Relaxed structures from a DFT study of the aqueous cleavage of the Si-O bond of SiF3-OAl(OH)2(H2O) (a cluster model of a silicate of Al) by OH⁻; 3 further explicit waters

They can include metastable forms and fragments. Learned potentials proposed many of the starting structures.

The reactants' complex (1 Al, 3 F, 11 H, 8 O and 1 Si atoms, charge -1, singlet), relaxed in B3LYP-D4 in a continuum of water:
24
pbc="F F F"
O -1.433 -0.691 -2.164
Al -0.985 0.233 -0.738
O -2.26 1.272 -0.106
O 0.481 1.211 -0.911
O -0.536 -0.994 0.448
Si 0.361 -1.653 1.534
F 0.209 -3.242 1.57
F 0.036 -1.186 3.024
F 1.929 -1.407 1.351
O 2.611 -0.38 -1.472
O -1.61 1.902 2.457
O 1.127 1.872 1.725
O 0.838 -2.209 -2.729
H -1.752 -0.21 -2.939
H -3.174 0.967 -0.195
H 0.444 2.001 -1.468
H -1.918 1.661 1.543
H 1.867 0.244 -1.266
H -1.816 1.126 3
H 2.857 -0.749 -0.61
H 0.995 1.68 0.769
H 0.209 1.897 2.073
H 0 -1.711 -2.581
H 1.518 -1.635 -2.313

The products' complex (1 Al, 3 F, 11 H, 8 O and 1 Si atoms, charge -1, singlet), relaxed in B3LYP-D4 in a continuum of water:
24
pbc="F F F"
O 1.145 -3.572 0.558
Al 0.197 -2.13 0.837
O -1.423 -2.321 1.46
O 0.997 -0.905 1.817
O 0.009 -1.46 -0.867
Si -0.112 2.5 0.448
F 0.824 3.545 -0.53
F -1.095 1.514 1.426
F -0.299 3.726 1.53
O -1.25 2.339 -0.783
O 1.949 0.131 -1.616
O 1.197 1.485 0.603
O -2.163 -0.133 -1.383
H 1.431 -4.087 1.324
H -2.011 -2.944 1.013
H 0.76 -0.893 -1.236
H 1.887 -1.112 2.135
H -2.857 -0.371 -0.748
H -1.02 2.823 -1.59
H 1.762 0.628 -2.427
H -1.901 0.795 -1.146
H 1.055 0.645 1.118
H -0.858 -0.969 -1.072
H 1.776 0.763 -0.871

An intermediate (1 Al, 3 F, 11 H, 8 O and 1 Si atoms, charge -1, singlet), relaxed in B3LYP-D4 in a continuum of water:
24
pbc="F F F"
O 0.787 0.437 2.557
Al 1.29 -0.195 1
O 2.916 -0.808 0.872
O 1.161 1.231 -0.191
O 0.152 -1.374 0.463
Si -1.088 -1.643 -0.542
F -0.031 -1.94 -1.922
F -2.287 -1.4 0.678
F -1.608 -3.193 -0.693
O -1.841 -0.425 -1.429
O 1.522 0.193 -2.584
O -1.332 2.032 -0.183
O -1.903 0.86 2.273
H 1.321 1.122 2.981
H 3.638 -0.277 1.234
H 0.236 1.651 -0.202
H 1.353 0.937 -1.136
H -1.469 -0.316 -2.317
H 2.443 -0.064 -2.747
H 1.041 -0.649 -2.424
H -1.641 1.26 -0.71
H -1.59 1.779 0.738
H -2.128 0.034 1.799
H -0.942 0.747 2.486

An intermediate (1 Al, 3 F, 11 H, 8 O and 1 Si atoms, charge -1, singlet), relaxed in B3LYP-D4 in a continuum of water:
24
pbc="F F F"
O 1.313 -0.292 2.932
Al 0.296 0.282 1.638
O 0.362 2.033 1.512
O -1.427 -0.062 1.715
O 0.936 -0.337 0.009
Si 0.72 -1.913 -0.611
F 0.287 -2.383 0.972
F 1.217 -1.387 -2.128
F 1.978 -2.957 -0.554
O -2.411 0.231 -0.812
O -0.749 -2.378 -1.233
O 1.483 1.554 -1.642
O -0.885 2.606 -0.876
H 1.459 -1.246 2.994
H 1.232 2.453 1.491
H -0.502 2.509 0.032
H -1.683 -0.946 2.013
H 1.204 0.385 -0.67
H -1.344 -2.786 -0.586
H 1.487 1.205 -2.547
H -2.125 0.105 0.131
H 0.613 2.027 -1.539
H -1.461 1.812 -0.964
H -1.999 -0.517 -1.276

An intermediate (1 Al, 3 F, 11 H, 8 O and 1 Si atoms, charge -1, singlet), relaxed in B3LYP-D4 in a continuum of water:
24
pbc="F F F"
O -2.221 0.853 -0.091
Al -0.673 0.821 -0.948
O 0.257 2.24 -0.426
O -0.796 0.712 -2.705
O 0.075 -0.679 -0.486
Si 0.972 -1.661 0.386
F 1.53 -2.6 -0.91
F 2.509 -1.28 0.784
F 0.303 -2.98 1.074
O -2.064 -0.441 2.227
O 0.892 -1.351 -3.476
O 1.274 1.72 1.989
O 0.528 -0.794 2.026
H -2.74 1.668 -0.099
H 0.945 2.555 -1.028
H -0.951 1.512 -3.224
H 0.297 -0.593 -3.261
H -2.205 0.049 1.364
H 1.082 -1.753 -2.61
H -2.591 -1.252 2.154
H 0.948 1.98 1.078
H 2.236 1.836 1.963
H 0.864 0.159 2.061
H -0.471 -0.722 2.159
